DFT results

According to r2SCAN+D3(BJ)-ATM, a neutral nitrogen vacancy (V_{N}) (next to 4 Sc and 2 Ti) in orthorhombic Sc3TiN4 [Cmmm] (32-atom supercell, referenced to the pure elements) has a formation enthalpy of 4.18 eV.
According to r2SCAN+D3(BJ), a neutral tantalum antisite on the hafnium site (Ta_{Hf}) in trigonal HfTaSSe3 [P3m1] (24-atom supercell, referenced to the pure elements) has a formation enthalpy of 1.84 eV.